When an O atom (neighbours Ga at 1.88 Å (which has 5 O), Zn at 2.10 Å (5 O), In at 2.14 Å (5 O), In at 2.35 Å (5 O); 2.62 Å from the defect) at an O vacancy (charge 0; the missing O was bonded to 3 In and 1 Zn; nearest metals Zn at 1.6 Å, In at 2.0 Å, In at 2.3 Å, In at 2.5 Å and Zn at 3.0 Å) in non-crystalline InGaZnO<sub>4</sub> (broadening width 1 eV, energies corrected to reproduce the experimental peak in ZnO) is calculated with r2SCAN with a full core hole (remark: not checked against measurements; a learned potential made the glass), the O K-edge XAS peak cross-section (1st of 3 peaks) is 1.38 Mb, the O K-edge absorption cross section at the 2nd of 3 peaks is 0.49 Mb and the O K-edge NEXAFS cross section at the 3rd of 3 maxima is 0.47 Mb.